First-principles data

compound & system & functional & remark & rigid-band blue shift of the absorption edge of the undoped host at the same electron density [eV] & m*$_{opt}$ (undoped host, rigid bands, same electron concentration) [m_e] & bare plasma frequency ω$_{p}$ of the pristine host under rigid-band n-type doping to the same carrier density [eV] \\
\hline
ZnSe (F-43m) with Al replacing 1.56% of the Zn atoms (3.4×10²⁰ cm⁻³) & periodic dopants in the neutral charge state, lattice vectors of the r2SCAN-relaxed undoped host, spin-orbit effects omitted & r²SCAN & the same calculation in HSE06 missed its lab check & 0.953 & 0.300 & 1.26 \\